* TaIrCoAl (space group P4mm, #99), Hf dopant on a Ta site, site fraction 1/8: DFT-HSE06 substitutional energy -0.2 eV
* Cs5AuAs2 (space group R-3m, #166), Cd dopant on an Au site, site fraction 1/4: r2SCAN+rVV10 (remark: doubtful) substitutional energy 1.2 eV
* TiS2 (space group I4_1/amd, #141), Sb dopant on a Ti site, site fraction 1/8: SCAN+rVV10 substitutional energy 4.2 eV
* BaLaNiBiO6 (space group Cm, #8), Mo dopant on a Bi site, site fraction 1/4: r2SCAN+rVV10 (remark: doubtful: the cells may be in different spin or electronic states, so their differences needn't come from the stated change) substitutional energy -6.1 eV
* rhombohedral BaTiO3, Lu dopant on a Ba site, site fraction 1/9: SevenNet-0 (machine-learned potential) substitutional energy -0.8 eV
* Mg2HfGa5 (space group C2/m), Sn substituting for Ga (next to 8 Ga and 4 Hf), 1 in 20: BEEF-vdW (remark: doubtful: it includes the strain energy of another functional's geometry) substitutional energy 0.7 eV
* ScHf2Rh4Zn (space group R-3m, #166), Cd dopant on a Zn site, site fraction 1/4: PET-OMAD-S (machine-learned potential) substitutional energy 0.5 eV
* Li2UN2 (space group P-3m1, #164), P dopant on a N site, site fraction 1/18: PET-OMat-S (machine-learned potential) substitutional energy 1.7 eV
* Pb3CdS4 (space group Imm2, #44), In dopant on a Pb site (5-fold site), site fraction 1/9: rVV10 substitutional energy 0.5 eV
* B20 CoSi, Cd dopant on a Si site, site fraction 1/16: r2SCAN+rVV10 substitutional energy 3.0 eV
* A15 Ta3Sn, Bi dopant on a Ta site, site fraction 1/24: optB88-vdW (remark: doubtful: it includes the strain energy of another functional's geometry) substitutional energy 2.0 eV
* BiTeSe4 (space group P-1), Ge substituting for Bi, 1 in 6: rVV10 substitutional energy 0.3 eV